## hydroxylated α-cristobalite SiO2(101) (single silanols, 4.9 OH/nm²), band of the O-H stretch of OH bonded to La and Si (one mode per cell) at the reacting site after the step La-O-H* + HfCl4 → La-O-HfCl3* + HCl (earlier: LaCp3 binds at O-H and loses Cp as CpH, then H2O replaces the grafted group's Cp with OH, releasing CpH (twice)), 1.6 nm² cell
rev-vdW-DF2 results
remark: the product may have lower forms
mean length of the stretching bonds: 0.975 Å

## hydroxylated monoclinic HfO2(-111), with 2.3 terminal OH and 2.3 bridging OH per nm², band of the C-C stretch of CH3 bonded to C (one mode per cell) at the reacting site after the step O-H* + ZnEt2 → O-ZnEt* + C2H6, 1.3 nm² cell
rev-vdW-DF2 results
remark: the product may have lower forms
mean length of the stretching bonds: 1.538 Å

## bare α-Al2O3(0001), band of the Mo-O stretch of O bonded to two Al and Mo (mixed with the Al-O stretch of O bonded to two Al and Mo; one mode per cell) at the reacting site after the step MoCl5 → MoCl4* + Cl*, 1.4 nm² cell
GGA-PBEsol results
remark: the product may have lower forms
mean length of the stretching bonds: 1.880 Å

## otherwise clean Si(001)-2×1, band of the Si-Cl stretch of Cl bonded to Si (one mode per cell) at the reacting site before the step Cl* + H* → HCl(g) (at the two atoms of one dimer (Si-Cl and Si-H)), 2.4 nm² cell
r²SCAN+rVV10 results
mean length of the stretching bonds: 2.076 Å
Cartesian force constant between the bond's two atoms (along the bond): 13.6 eV/Å²